{"formula": "rhombohedral BiGeTe3", "sg": "No. 148", "xc": "evGW0 from r²SCAN", "lowest direct quasiparticle bandgap at the evGW₀ level [eV]": 0.67}
{"formula": "monoclinic Ba2GeSb2", "sg": "No. 14", "xc": "evGW0 from r²SCAN", "lowest direct quasiparticle bandgap at the evGW₀ level [eV]": 1.12}
{"formula": "monoclinic Sn3S4", "sg": "No. 12", "xc": "evGW0 from r²SCAN", "lowest direct quasiparticle bandgap at the evGW₀ level [eV]": 0.86}
{"formula": "chalcopyrite CdSnP2", "sg": "I-42d", "xc": "evGW0 from r²SCAN", "lowest direct quasiparticle bandgap at the evGW₀ level [eV]": 1.17, "expt.": "band gap 1.17 eV (chalcopyrite, direct, lowest interband transition A)"}
{"formula": "orthorhombic ordered TlSe0.5S0.5", "sg": "No. 69", "xc": "evGW0 from r²SCAN", "lowest direct quasiparticle bandgap at the evGW₀ level [eV]": 1.63}
{"formula": "tetragonal HfBa2O4", "sg": "No. 139", "xc": "evGW0 from r²SCAN", "lowest direct quasiparticle bandgap at the evGW₀ level [eV]": 5.74}
{"formula": "tetragonal Ba4KSb3O", "sg": "No. 140", "xc": "evGW0 from r²SCAN", "lowest direct quasiparticle bandgap at the evGW₀ level [eV]": 2.22}
{"formula": "orthorhombic Li2SiS3", "sg": "No. 36", "xc": "evGW0 from r²SCAN", "lowest direct quasiparticle bandgap at the evGW₀ level [eV]": 5.63}
{"formula": "monoclinic ZnCd2Te3", "sg": "No. 9", "xc": "evGW0 from r²SCAN", "lowest direct quasiparticle bandgap at the evGW₀ level [eV]": 1.99}
{"formula": "orthorhombic Si2Se", "sg": "No. 63", "xc": "evGW0 from r²SCAN", "lowest direct quasiparticle bandgap at the evGW₀ level [eV]": 1.05}
{"formula": "orthorhombic Ti3GeO8", "sg": "No. 21", "xc": "evGW0 from r²SCAN", "lowest direct quasiparticle bandgap at the evGW₀ level [eV]": 4.63}
{"formula": "La3NS3", "sg": "Pnma", "xc": "evGW0 from r²SCAN", "lowest direct quasiparticle bandgap at the evGW₀ level [eV]": 2.50}
{"formula": "cubic RuYKH6", "sg": "No. 216", "xc": "evGW0 from r²SCAN", "lowest direct quasiparticle bandgap at the evGW₀ level [eV]": 4.00}
{"formula": "tetragonal indium monosulfide", "sg": "No. 139", "xc": "evGW0 from r²SCAN", "lowest direct quasiparticle bandgap at the evGW₀ level [eV]": 1.71, "expt.": "InS (β, orthorhombic): smallest direct gap 2.58 eV"}
{"formula": "hexagonal SnKSb", "sg": "No. 186", "xc": "evGW0 from r²SCAN", "lowest direct quasiparticle bandgap at the evGW₀ level [eV]": 1.03}
{"formula": "rhombohedral magnesium hafnate", "sg": "No. 161", "xc": "evGW0 from r²SCAN", "lowest direct quasiparticle bandgap at the evGW₀ level [eV]": 7.97}
{"formula": "InSeS", "sg": "P21/c", "xc": "evGW0 from r²SCAN", "lowest direct quasiparticle bandgap at the evGW₀ level [eV]": 2.65}
{"formula": "monoclinic ordered K0.5Na1.5Al2S3", "sg": "No. 12", "xc": "evGW0 from r²SCAN", "lowest direct quasiparticle bandgap at the evGW₀ level [eV]": 4.30}
{"formula": "triclinic TiMg4N4", "sg": "No. 2", "xc": "evGW0 from r²SCAN", "lowest direct quasiparticle bandgap at the evGW₀ level [eV]": 3.29}
{"formula": "rhombohedral CsZr2As3O12", "sg": "No. 167", "xc": "evGW0 from r²SCAN", "lowest direct quasiparticle bandgap at the evGW₀ level [eV]": 7.94}
{"formula": "tetragonal ordered Cd0.5Zn0.5Te", "sg": "No. 122", "xc": "evGW0 from r²SCAN", "lowest direct quasiparticle bandgap at the evGW₀ level [eV]": 2.17}
{"formula": "MgHfN2", "sg": "I41/amd", "xc": "evGW0 from r²SCAN", "lowest direct quasiparticle bandgap at the evGW₀ level [eV]": 2.02}
{"formula": "monoclinic ZrAg2Te3", "sg": "No. 12", "xc": "evGW0 from r²SCAN", "lowest direct quasiparticle bandgap at the evGW₀ level [eV]": 1.15}
{"formula": "monoclinic Ti2ZrO6", "sg": "No. 12", "xc": "evGW0 from r²SCAN", "lowest direct quasiparticle bandgap at the evGW₀ level [eV]": 5.55}